DFT results

* orthorhombic LaYO3(110) on hexagonal InGaO3(0001): r2SCAN+rVV10 with HSE06 band edges valence band offset (LaYO3 relative to InGaO3) 0.64 eV, conduction band offset (LaYO3 relative to InGaO3) 3.69 eV
* tetragonal Si3Ge(210) [diamond structure (310)] on tetragonal PbTiO3(100): r2SCAN+rVV10 with HSE06 band edges valence band offset (Si3Ge relative to PbTiO3) 2.33 eV, conduction band offset (Si3Ge relative to PbTiO3) 0.29 eV
* I-42d AgInTe2(001) on Fm-3m CsF(100): r2SCAN+rVV10 with HSE06 band edges valence band offset (AgInTe2 relative to CsF) 1.73 eV, conduction band offset (AgInTe2 relative to CsF) -4.82 eV
* trigonal Nd2O2S(01-11) on tetragonal InGaSb2(100) [zincblende (110)]: r2SCAN+rVV10 with HSE06 band edges (remark: 4f levels left out) valence band offset (Nd2O2S relative to InGaSb2) -2.34 eV, conduction band offset (Nd2O2S relative to InGaSb2) 1.44 eV
* chalcopyrite AgAlTe2(103) on chalcopyrite CuInTe2(103), fit 2: r2SCAN+rVV10 (remark: not checked against measurements) valence band offset (AgAlTe2 relative to CuInTe2) -0.52 eV, conduction band offset (AgAlTe2 relative to CuInTe2) 0.77 eV
* trigonal La2O3(0001) on trigonal CaMg2Bi2(0001): r2SCAN+rVV10 with HSE06 band edges valence band offset (La2O3 relative to CaMg2Bi2) -4.10 eV, conduction band offset (La2O3 relative to CaMg2Bi2) 0.60 eV
* I4/mmm Ba2ZrO4(001) on I4/mmm Ca4P2O(001): r2SCAN+rVV10 with HSE06 band edges valence band offset (Ba2ZrO4 relative to Ca4P2O) -2.45 eV, conduction band offset (Ba2ZrO4 relative to Ca4P2O) 0.13 eV
* rhombohedral LaCuO2(01-12) on hexagonal WS2(0001): r2SCAN+rVV10 with HSE06 band edges valence band offset (LaCuO2 relative to WS2) -0.07 eV, conduction band offset (LaCuO2 relative to WS2) 2.24 eV